Q: What does DFT (PBEsol) give for an unsupported Ø 1 nm nanowire with [100] axial orientation, made of Ni in Fm-3m, No. 225 (26 atoms per period) (remark: this method missed its lab check on elements' work functions)?
A: The Φ is 4.59 eV.

Task: estimate the LAK on r2SCAN geometries result for a Ga atom (bonded to 4 O; 3.19 Å from the defect) at an O vacancy (charge +2; the missing O was bonded to 3 Ga; nearest metals Ga at 1.8 Å, Ga at 1.9 Å, Ga at 2.6 Å, Ga at 3.2 Å and Ga at 3.3 Å) in amorphous Ga-Zn oxide (Ga:Zn = 5:1) (remark: such values missed their lab check; a learned potential made the glass; includes a lasting rearrangement of the glass).
Answer: gallium-71 quadrupolar coupling C_Q 14.6 MHz

Task: estimate the harmonic transition-state theory on RPBE//rev-vdW-DF2 result for the reaction Ru(CH3)Cp(CO)2* → Ru(CH2)Cp(CO)2* + H* on Ru(0001) precovered with 6.3 CH3 per nm² (cell cross-section 1.59 nm^2) (remark: the barrier may be too high, as the path starts above the reactants' lowest state; the layer rearranges into a higher form than its reference, and a lower one may exist; the search may have missed a lower arrangement of the layer; any barrier to entering the layer is left out; may be too fast, as any rise to the separated fragments isn't counted).
Answer: log10 γ (reaction probability per gas-phase collision with the surface, no blocking by the layer, 300 °C) -26.6

Q: What does HSE06 on r2SCAN geometries give for an H atom (of a hydroxyl; nearest O at 0.976 and 1.90 Å; its O has Zn at 1.97 Å (which has 4 O), Zn at 2.19 Å (5 O)) at interstitial H (charge -1; as a hydroxyl; nearest metals Zn at 2.4 Å, Zn at 2.5 Å, Zn at 2.5 Å, Zn at 2.5 Å and In at 3.1 Å) in amorphous In-Zn oxide (In:Zn = 1:2) (remark: such values missed their lab check, which had only other elements; a learned potential made the glass; it may ionize in a larger cell; metals trap two of the electrons, and in HSE06 such forms are almost never as stable as charge +1; includes a lasting rearrangement of the glass)?
A: The NQCC C_Q for ²H is 0.262 MHz and the EFG asymmetry parameter η is 0.07.

Task: estimate the RPBE//rev-vdW-DF2 result for the reaction Cu(P(CH3)3)(Cp)* → Cu(Cp)* + P(CH3)3* on Al-terminated θ-CuAl2(001) precovered with 6.6 CH3 per nm² (cell cross-section 1.83 nm^2) (remark: the surface itself rearranges; the layer rearranges into a higher form than its reference, and a lower one may exist; the reactant is unbound in this method, so this means little).
Answer: activation barrier relative to the adsorbed reactant 2.49 eV

Task: estimate the harmonic transition-state theory on RPBE//rev-vdW-DF2 result for SiCl<sub>4</sub>(ads) → SiCl<sub>3</sub>(ads) + Cl(ads) on acac-precovered (1.9 nm⁻²) Ni/Si-terminated NiSi(111) (1.54 nm² cell, acac: acetylacetonate) (remark: the barrier may be too low, as DFT didn't follow the whole path; may be too fast, as any rise to the separated fragments isn't counted).
Answer: log10 γ (reaction probability per gas-phase collision with the surface, no blocking by the layer, 300 °C) -12.4

Task: estimate the hybrid DFT (HSE06) result for interstitial O near the interface of amorphous HfO2 on amorphous In3GaZn2O8 (0.5 Å into the amorphous In3GaZn2O8 from interface 2, bonded to 1 Hf + 1 O + 2 Zn at charge 0, bonded to 2 Hf + 1 Zn at charge -2) (remark: one site in one model; shallow levels aren't counted; includes a wider rearrangement of the stack; the defect moves or rebonds away from this site).
Answer: stable defect charge at E<sub>F</sub> − E<sub>V</sub> = 0, with E<sub>V</sub> that of a-In<sub>3</sub>GaZn<sub>2</sub>O<sub>8</sub> 0.00 e and charge state of lowest formation energy at the conduction band minimum of amorphous In<sub>3</sub>GaZn<sub>2</sub>O<sub>8</sub> -2 e

Task: estimate the DFT (r2SCAN) result for an In atom (bonded to 6 O; 3.49 Å from the defect) at an O vacancy with one H 2.0 Å away (charge -1; as H on metal; the missing O was bonded to 1 In, 1 Ga and 1 Zn; the metals nearest to the vacant site are Zn at 1.6 Å, Ga at 1.7 Å, In at 2.3 Å, Zn at 3.4 Å and In at 3.4 Å) in non-crystalline In–Ga–Zn oxide with [In]:[Ga]:[Zn] = 5:1:6 (remark: not checked against measurements; a learned potential made the glass; it may ionize in a larger cell; metals trap two of the electrons, and in HSE06 such forms are almost never as stable as charge +1; without the cell's charged background, about 0.2 eV higher per unit of positive charge; with the core hole its sign may differ).
Answer: initial-state In 1s binding energy relative to the average for indium in the defect-free film -0.37 eV and defect-induced initial-state shift in the In 1s binding energy of the same atom -0.16 eV

Task: estimate the r2SCAN on HSE06 geometries result for an O vacancy defect in rutile TiO<sub>2</sub> in P4<sub>2</sub>/mnm, No. 136 (charge 0, spin 1, about C1 symmetry, nucleus: Ti with 6 O at 1.98 to 2.05 Å, 7.52 Å from the atom with the most spin).
Answer: Voronoi spin population of the atom 0.498 electrons

Task: estimate the LAK on r2SCAN geometries result for a Ga atom (neighbours O at 1.82, 1.82 and 1.91 Å; H at 1.56 Å; nearest metal In at 3.01 Å; 1.56 Å from the defect) at an O vacancy holding one H (charge +1; as H on metal; the missing O was bonded to 2 In, 1 Ga and 1 Zn; nearest metals Ga at 1.7 Å, In at 2.2 Å, In at 2.3 Å, Zn at 2.7 Å and Ga at 3.2 Å) in amorphous In-Ga-Zn oxide (In:Ga:Zn = 3:1:1) (remark: such values missed their lab check; a learned potential made the glass; includes a lasting rearrangement of the glass).
Answer: gallium-71 quadrupolar coupling C_Q 23.8 MHz and EFG asymmetry parameter η 0.46

Q: What does ωB97M-V/SMD//B3LYP-D4 give for the intermediate in the aqueous oxidation of the Si-H bond of Si(OH)-H on an edge of a ten-atom cage cut from silicon and capped with H, as on a (100) face (a cluster model of silicon) by H2O2 with NH3 (3 further explicit waters, etchant at 1 mol/L, its parts already together, multistep oxidation; at this point: adduct)?
A: The Wiberg bond order (WBO) of the silicon–hydrogen bond to the leaving group is 0.89, the partial charge on the central Si from IAO population analysis is 0.78 e and the IAO partial charge of the leaving hydrogen atom is -0.17 e.

Q: What does DFT (PBEsol) give for H on O's site in α-Al2O3 in R-3c (charge -2, 1 unpaired electron, H relaxed off the site, like an interstitial beside a vacancy)?
A: The distance r(H–Al) to the nearest Al (counting atoms neighbouring H or its initial position) is 1.64 Å, the stretching constant k(H–Al) for the nearest Al among atoms neighboring H or its starting site is 7.7 eV/Å², the H–Al distance for the 2nd nearest Al atom among the neighbors of H and of its initial site is 1.74 Å, the spring constant for stretching between hydrogen and the 2nd closest aluminum atom adjacent to it or to its initial position is 3.6 eV/Å², the distance r(H–O) to the nearest O (counting atoms neighbouring H or its initial position) is 2.09 Å and the stretching constant k(H–O) for the nearest O among atoms neighboring H or its starting site is 3.8 eV/Å².

Task: estimate the DFT (r2SCAN) result for an arsenic dangling bond with two Ga neighbours and one Al neighbour plus an added H atom, near an Al<sub>2</sub>O<sub>3</sub>/GaAs(001) (As-terminated) interface (1.0 Å deep in GaAs, measured from interface 2, its As-terminated (001) bottom face adjoining Al<sub>2</sub>O<sub>3</sub>) (remark: one site in one model; a metastable level in HSE06; a lower structure may be missing; a nearby site is lower; a lower state of another sort isn't counted; the same calculation in HSE06 missed its lab check).
Answer: thermodynamic charge transition level ε(+2/+1) referenced to the GaAs valence band maximum 0.44 eV

Q: What does r2SCAN+rVV10 on r2SCAN geometries give for an extra Y atom in amorphous Si3N4 (charge +3, Fermi level at mid-gap, mean over cells' lowest sites) (remark: not checked against measurements; a learned potential made the glass; the guest binds to a flaw of the glass in some cells; the glass settled further in some cells)?
A: The insertion energy relative to bulk Y is -0.48 eV.

Q: What does r2SCAN+rVV10 give for GaN in the flat-layer P6_3/mmc-type hexagonal structure (planarity imposed), 33.3% of cation sites occupied by Gd (epitaxially strained to the (0001) plane of the wurtzite phase at -3% biaxial strain, single Ga<sub>32</sub>Gd<sub>16</sub>N<sub>48</sub> SQS) (remark: not checked against measurements)?
A: The a-axis length is 3.302 Å and the unit-cell parameter c is 5.981 Å.

Task: estimate the DD-PBE0 + transition-state theory with r2SCAN prefactors result for an O vacancy in amorphous In-Ga-Zn oxide (In:Ga:Zn = 1:4:1) (174-atom sample no. 6) (remark: a learned potential made the glass; not checked against measurements; corrected for the glass's own relaxation).
Answer: log10 D (cm²/s) at 100 °C, E<sub>F</sub> at the CBM, with trapping in charge state 0 -44.6

Task: estimate the LAK on r2SCAN geometries result for an O atom (bonded to 3 In; to 4 In without the defect; 1.76 Å from the defect) at an O vacancy (charge +2; the missing O was bonded to 3 In; nearest metals In at 1.9 Å, In at 2.1 Å, In at 3.0 Å, In at 3.6 Å and In at 3.7 Å) in amorphous indium-zinc oxide (5:1 In:Zn) (remark: such values missed their lab check; a learned potential made the glass; includes a lasting rearrangement of the glass).
Answer: oxygen-17 quadrupolar coupling C_Q 5.67 MHz

Q: What does HSE06 band edges on the r2SCAN+rVV10 line-up give for a shorted capacitor of polar (Pca21) ZrO2 (001) between Ti-ended TiN(111) electrodes (8 cation planes thick, rock-salt TiN strained to fit the film, abrupt single-domain model, polarization counted from cubic fluorite, with 1/2 H added for each outermost cation at its top interface, polarized away from the top interface) (remark: this method missed its lab check; a band edge is near the Fermi level in r2SCAN+rVV10, so carriers may spill into the film; electrons in the film probably pin an interface's barrier)?
A: The electron barrier Φ<sub>e</sub> at the interface with negative bound polarization charge is 1.13 eV, the Φ<sub>n</sub> (P pointing toward the interface) is 0.67 eV, the Φ<sub>p</sub> (P pointing away from the interface) is 4.44 eV and the E<sub>F</sub> − E<sub>V</sub> at the interface that the polarisation points towards is 4.90 eV.

Q: What does PBEsol ΔSCF on HSE06 geometries give for a Hf atom (bonded to 6 O at 2.02 to 2.22 Å and 1 H at 2.20 Å; bonded to the added H; 3.4 Å into the amorphous Hf0.5Zr0.5O2 from the interface) at interstitial H (charge -2; spin moment 1 μB; 4.5 Å into the amorphous Hf0.5Zr0.5O2 from the interface) in a stack of amorphous SiO<sub>2</sub> capped with amorphous Hf<sub>0.5</sub>Zr<sub>0.5</sub>O<sub>2</sub> (remark: atoms' shifts narrowly missed their lab check; one small model of the interface; includes a wider rearrangement of the stack; the frozen core made Hf's shifts 21% too large in test molecules)?
A: The initial-state contribution to the Hf 4f core-level shift relative to the mean line position inside defect-free amorphous Hf<sub>0.5</sub>Zr<sub>0.5</sub>O<sub>2</sub> is -0.61 eV.

Q: What does harmonic transition-state theory on optB88-vdW//rev-vdW-DF2 give for Ir(CH<sub>2</sub>CHCH<sub>2</sub>)(CO)<sub>3</sub>* dissociation into Ir(CH<sub>2</sub>CHCH<sub>2</sub>)(CO)<sub>2</sub>* and CO* on Ir(111) with 5.6 preadsorbed NH per nm² (cell cross-section 1.61 nm^2) (remark: the same calculation in rev-vdW-DF2 missed its lab check on clean surfaces' barriers; a bond is so stretched that an adsorbate may be little more than its pieces; a ligand is bound by another atom than usual; the layer rearranges into a higher form than its reference, and a lower one may exist; an adsorbed state may be short-lived; the layer has a lower arrangement that the search missed; the search may have missed a lower arrangement of the layer; may be too fast, as any rise to the separated fragments isn't counted)?
A: The 200 °C forward rate constant, log10(k/s⁻¹) is 12.6, the 300 °C forward rate constant, log10(k/s⁻¹) is 12.6 and the 400 °C forward rate constant, log10(k/s⁻¹) is 12.6.

Task: estimate the rev-vdW-DF2 result for subsurface C interstitial at the Si-terminated ZrSi<sub>2</sub>(021) surface (axes c < a < b, 1.6 C atoms/nm², most stable site within 2.58 Å below the surface) (remark: this method missed its lab check on pure metals; a host atom moved far off its site).
Answer: C absorption energy relative to CH<sub>4</sub>(g) − 2 H<sub>2</sub>(g) (negative if exothermic) 2.09 eV and energy relative to adsorbed C 0.66 eV

Task: estimate the PBE0-D3(BJ)//ωB97X-D3(BJ) result for the gas-phase reaction Pt(CH<sub>3</sub>)<sub>2</sub>(cod) + TiCl<sub>4</sub> → Pt(CH<sub>3</sub>)Cl(cod) + Ti(CH<sub>3</sub>)Cl<sub>3</sub> (cod: 1,5-cyclooctadiene) (remark: not checked against measurements).
Answer: 298 K reaction enthalpy 33.0 kJ/mol

Task: estimate the r2SCAN+rVV10 result for single Hf atom on suspended graphene with a hexavacancy (one C6 ring missing) whose 6 rim atoms are each saturated with one F (remark: not checked against measurements; a trap on the path costs more to leave).
Answer: penetration barrier through the sheet from the landing site 0.36 eV

Q: What does r2SCAN+rVV10 give for an adsorbed Zn monomer on TiN(111) precovered with one monolayer of O in the positions of the next N atoms (remark: an idealized termination)?
A: The nearest-neighbor O distance at the saddle point of the minimum-barrier hop is 3.24 Å, the transition-state height above the clean surface's topmost atom, for the lowest-barrier hop is 2.78 Å, the Bader charge at the transition state of the lowest-barrier hop is 0.08 e and the unsigned Hirshfeld spin moment of the adatom in the transition state for the easiest hop is 0.00 Bohr magnetons.